Simulation summary

isolated system of one neutral magnesium atom and one neutral silicon atom, lowest electronic state found, classical scattering by the repulsive part of the potential, by centre-of-mass energy by scalar-relativistic LDA (remark: not checked against measurements) -> momentum-transfer cross section (at 100 eV) 2.51 Å², momentum-transfer cross section (at 300 eV) 1.37 Å², momentum-transfer cross section (at 1000 eV) 0.600 Å², momentum-transfer cross section (at 3000 eV) 0.237 Å²
isolated system of one neutral palladium atom and one neutral thallium atom, lowest electronic state found, classical scattering by the repulsive part of the potential, by centre-of-mass energy by scalar-relativistic ωB97M-V (remark: not checked against measurements) -> momentum-transfer cross section (at 100 eV) 5.74 Å², momentum-transfer cross section (at 300 eV) 3.74 Å², momentum-transfer cross section (at 1000 eV) 2.15 Å², momentum-transfer cross section (at 3000 eV) 1.21 Å²
an isolated pair of neutral Ru and Ba atoms, lowest electronic state found, classical scattering by the repulsive part of the potential, by centre-of-mass energy by scalar-relativistic MP2 (remark: not checked against measurements; less sure, as one determinant describes the pair poorly; far from CCSD(T), as second order isn't enough) -> momentum-transfer cross section (at 1000 eV) 1.99 Å², momentum-transfer cross section (at 3000 eV) 1.08 Å²
isolated system of one neutral helium atom and one neutral silver atom, lowest electronic state found, classical scattering by the repulsive part of the potential, by centre-of-mass energy by scalar-relativistic LDA (remark: not checked against measurements) -> momentum-transfer cross section (at 100 eV) 1.56 Å², momentum-transfer cross section (at 300 eV) 0.802 Å², momentum-transfer cross section (at 1000 eV) 0.340 Å², momentum-transfer cross section (at 3000 eV) 0.124 Å²
an isolated pair of neutral N and Hg atoms, lowest electronic state found, classical scattering by the repulsive part of the potential, by centre-of-mass energy by scalar-relativistic CCSD(T) (remark: not checked against measurements) -> momentum-transfer cross section (at 100 eV) 3.00 Å², momentum-transfer cross section (at 300 eV) 1.80 Å², momentum-transfer cross section (at 1000 eV) 0.927 Å², momentum-transfer cross section (at 3000 eV) 0.440 Å²
an isolated pair of neutral Cl and Ni atoms, lowest electronic state found, classical scattering by the repulsive part of the potential, by centre-of-mass energy by scalar-relativistic MP2 (remark: not checked against measurements) -> momentum-transfer cross section (at 100 eV) 2.89 Å², momentum-transfer cross section (at 300 eV) 1.76 Å², momentum-transfer cross section (at 1000 eV) 0.947 Å², momentum-transfer cross section (at 3000 eV) 0.449 Å²
isolated system of one neutral chlorine atom and one neutral rhodium atom, lowest electronic state found, classical scattering by the repulsive part of the potential, by centre-of-mass energy by scalar-relativistic LDA (remark: not checked against measurements) -> momentum-transfer cross section (at 100 eV) 3.64 Å², momentum-transfer cross section (at 300 eV) 2.33 Å², momentum-transfer cross section (at 1000 eV) 1.24 Å², momentum-transfer cross section (at 3000 eV) 0.607 Å²
an isolated pair of neutral Cr and Y atoms, lowest electronic state found, classical scattering by the repulsive part of the potential, by centre-of-mass energy by scalar-relativistic PBE0 (remark: not checked against measurements) -> momentum-transfer cross section (at 100 eV) 3.76 Å², momentum-transfer cross section (at 300 eV) 2.39 Å², momentum-transfer cross section (at 1000 eV) 1.32 Å², momentum-transfer cross section (at 3000 eV) 0.662 Å²